Calculated properties

[PBEsol] hexagonal SrCaNi4Sn2 in P-6m2, hexagonal, neutral V_Ca center, 32-atom host supercell, chemical potentials taken from the elemental phases: E_f = 3.28 eV
[MACE-MPA-0 (machine-learned potential)] rhombohedral Zr2IrCo3 in R-3m, rhombohedral, neutral V_Co center, 24-atom host supercell, chemical potentials taken from the elemental phases: E_f = 1.98 eV
[MACE-MPA-0 (machine-learned potential)] monoclinic In5P2As2Sb in Cm, monoclinic, neutral Sb_In center (next to 3 P and 1 Sb), 30-atom host supercell, chemical potentials taken from the elemental phases: E_f = 1.17 eV
[PET-OMAD-S (machine-learned potential)] HfSn4S9Se, neutral S vacancy (site 9 of 9) in a sheet, 30-atom cell, from the pure elements: E_f = 1.77 eV
[PBEsol] orthorhombic GaAl7N8 in Amm2, orthorhombic, neutral V_N center (site 1 of 6), 48-atom host supercell, chemical potentials taken from the elemental phases: E_f = 4.55 eV
[PET-OMat-S (machine-learned potential)] Ag6Zn6Sn in C2/m, neutral Sn-on-Zn antisite (site 2 of 2), 26-atom cell, from the pure elements: E_f = 0.79 eV
[r²SCAN+D3(BJ)-ATM] monoclinic CdZn3S4 in Cm, monoclinic, neutral V_S center (site 1 of 4), 32-atom host supercell, chemical potentials taken from the elemental phases: E_f = 3.62 eV
[r²SCAN+D3(BJ)] orthorhombic WCl3Br in Immm, orthorhombic, neutral Cl_Br center, 30-atom host supercell, chemical potentials taken from the elemental phases: E_f = -0.31 eV
[r2SCAN] In2Ga2STe5 in Cm, neutral S-on-Te antisite (next to 1 Ga and 2 In), 30-atom cell, from the pure elements: E_f = -0.54 eV
[HSE06] monoclinic Ti3SiO8 in Pm, monoclinic, neutral V_Ti center (site 1 of 3), 24-atom host supercell, chemical potentials taken from the elemental phases (remark: doubtful: it includes the strain energy of another functional's geometry): E_f = 15.30 eV
[PET-OMAD-S (machine-learned potential)] Ba3Sc2NbO9 in P-3m1, neutral H interstitial, 30-atom cell, from the pure elements: E_f = -2.08 eV
[SOGGA11] CsBiO2 in C2/c, neutral O vacancy, 32-atom cell, from the pure elements (remark: doubtful: it includes the strain energy of another functional's geometry): E_f = 2.85 eV
[PET-OMat-S (machine-learned potential)] tetragonal La2Ir3NiP4 in P-4m2, tetragonal, neutral V_P center (site 1 of 3), 40-atom host supercell, chemical potentials taken from the elemental phases: E_f = 2.14 eV
[HSE06] trigonal Ag4CuIn3 in P3m1, trigonal, neutral V_In center (site 2 of 3), 32-atom host supercell, chemical potentials taken from the elemental phases (remark: doubtful: it includes the strain energy of another functional's geometry): E_f = 0.32 eV
[r2SCAN] monoclinic Pb3CdSnS5 in Cm, monoclinic, neutral V_Pb center (site 2 of 3), 30-atom host supercell, chemical potentials taken from the elemental phases: E_f = 1.29 eV
[HSE06] orthorhombic Au14CuGe in Amm2, orthorhombic, neutral Cu_Au center (site 2 of 7), 32-atom host supercell, chemical potentials taken from the elemental phases (remark: doubtful: it includes the strain energy of another functional's geometry): E_f = -0.07 eV
[SevenNet-0 (machine-learned potential)] monoclinic In3Ga4AsSb6 in Cm, monoclinic, neutral In_Sb center (site 3 of 6), 42-atom host supercell, chemical potentials taken from the elemental phases: E_f = 0.69 eV
[PBEsol] cubic Ga3Se4 in P-43m, cubic, neutral V_Se center, Se-rich environment, 28 atoms per supercell: E_f = -0.38 eV
[PET-MAD-S 1.6 (machine-learned potential)] Mg2Hf2Zr in I4/mmm, neutral Mg vacancy, 25-atom cell, from the pure elements: E_f = 1.46 eV
[HSE06] orthorhombic CoGeTe in Pbca, orthorhombic, neutral V_Co center, 24-atom host supercell, chemical potentials taken from the elemental phases (remark: doubtful: it includes the strain energy of another functional's geometry): E_f = 1.98 eV
[HSE06] monoclinic Rh3Cu in C2/m, monoclinic, neutral V_Rh center (site 2 of 3), Cu-rich environment, 32 atoms per supercell (remark: doubtful: it includes the strain energy of another functional's geometry): E_f = 1.61 eV
[MACE-MPA-0 (machine-learned potential)] tetragonal Ir4Zn3Si in I4/mmm, tetragonal, neutral Ir_Zn center (14-fold site), 32-atom host supercell, chemical potentials taken from the elemental phases: E_f = 1.92 eV
[PET-MAD-S 1.6 (machine-learned potential)] YScSe2 in R3m, neutral Y vacancy, 28-atom cell, from the pure elements: E_f = 1.44 eV
[MS0] WSTe, neutral V_S center in a sheet, 36-atom host supercell, chemical potentials taken from the elemental phases (remark: doubtful: it includes the strain energy of another functional's geometry): E_f = 2.96 eV
[HSE06] tetragonal TiAlN in I-4m2, tetragonal, neutral Ti_Al center, 30-atom host supercell, chemical potentials taken from the elemental phases (remark: doubtful: it includes the strain energy of another functional's geometry): E_f = -2.15 eV
[MS-B86bl] rhombohedral Al3PO7 in R3m, rhombohedral, neutral V_Al center, 33-atom host supercell, chemical potentials taken from the elemental phases: E_f = 11.92 eV
[r²SCAN+D4] monoclinic Hg4ZnSe2Te3 in Cm, monoclinic, neutral V_Te center (site 3 of 3), 30-atom host supercell, chemical potentials taken from the elemental phases (remark: doubtful: a reported test of magnetic order or of stability may not show what is said of it): E_f = 1.62 eV
[r2SCAN] Hf3PTe3 in P21/m, neutral Te vacancy (3-fold site), 28-atom cell, from the pure elements: E_f = 3.10 eV
[PBEsol] hexagonal LaCu2Ga3 in P6/mmm, hexagonal, neutral V_Cu center, 36-atom host supercell, chemical potentials taken from the elemental phases: E_f = 0.42 eV
[rVV10] trigonal SrH2S2 in P-3m1, trigonal, neutral V_S center, 45-atom host supercell, chemical potentials taken from the elemental phases: E_f = 2.30 eV
[mBEEF] orthorhombic Pb5S2Se3 in Immm, orthorhombic, neutral V_Pb center (next to 2 S and 4 Se), 30-atom host supercell, chemical potentials taken from the elemental phases (remark: doubtful: it includes the strain energy of another functional's geometry): E_f = 2.12 eV
[HSE06] Ta2Zn3Al3 in Pmmm, neutral Zn vacancy (next to 4 Al, 4 Ta and 4 Zn), 32-atom cell, from the pure elements (remark: doubtful: it includes the strain energy of another functional's geometry): E_f = 1.27 eV